crystal  space group  system  theory  result  measured
Ta2SrSi4O14  Pc  -  r2SCAN  shear modulus of elasticity 58 GPa; Young's modulus of elasticity 145 GPa  -
Hf2KCs3O6  P21/m  -  r2SCAN  atomic volume 20.7 A^3/atom  -
VCuCs2Te3S  Pca21  -  HSE06  computed min. direct gap 1.60 eV; computed SOC-corrected band gap 1.56 eV  -
wurtzite SiC(10-10) surface  -  -  r2SCAN+rVV10  IP 5.80 eV  SiC (cubic, F-43m): ionisation energy = 7 eV (photoemission threshold)
ScBe6C4  R-3m  -  r2SCAN  magnetic moment per atom 0.00 μ_B/atom  -
MnGe7O16  Cmmm  -  HSE06  computed band-gap energy 3.21 eV  -
PdRhW  Imm2  spin-orbit: if heavy  the Boltzmann equation for a metal (on r2SCAN's electron-phonon coupling, with PBEsol's spin-orbit correction)  intrinsic (phonon-limited) resistivity ρe-ph at T = 300 K (r²SCAN plus SOC correction, if any) 13.17 μΩ cm; ρph(300 K) along the best-conducting direction (r2SCAN, SOC-corrected where applicable) 8.65 μΩ cm; resistivity along the most resistive direction divided by that along the least resistive (r²SCAN, any spin-orbit correction included) 2.98; electron MFP at 300 K (r²SCAN, incl. SOC correction if any) 7.5 nm; Drude relaxation time at 300 K (r2SCAN, with any spin-orbit correction) 9.6 fs; electrical resistivity of a square nanowire 8 nm wide at 300 K 13.4 μΩ cm  -
ZrCoBe  P63/mmc  -  r2SCAN+rVV10  largest local moment 0.69 Bohr magnetons; magnetic polarization J 0.00 T; magnitude of the spin polarisation P at the Fermi energy 0.00 %; E(lowest non-FM order) − E(FM) -10 meV per magnetic atom  -
MoWYO6  P312  -  r2SCAN  lowest optical phonon frequency at Γ 109 1/cm  -
V2HfPbO8  P-1  -  r2SCAN  magnetic moment per atom 0.00 μ_B/atom  -
Tl2Ge2O5  Pbcn  -  HSE06  computed min. direct gap 3.33 eV; density 6.16 g/cm^3; energy relative to competing phases 31 meV/atom  -
Ni3Hg2TeO8  R-3m  -  r2SCAN+U  atomic volume 12.5 A^3/atom  -